Computed values

compound; symmetry; case; method; result
TiIrGe; P-62c; Hf-on-Ti substitution, 1 in every 12 substituted; rMS-RPBEl; DOS near EF (about ±0.4 eV) 0.395 states/eV per atom
CaScSn6; P4/mmm; -; LDA; DOS near EF (about ±0.4 eV) 0.467 states/eV per atom
InGaAl2P4; P2221; neutral P-on-In antisite, 32-atom cell; r²SCAN; "calculated maximum gap around the Fermi energy 0.476 eV; calculated energy separation between the highest filled and lowest empty states 0.000 eV"
Al2BP3(100) slab; Imm2; 7.2 Å thick film; HSE12s; electron affinity 4.51 eV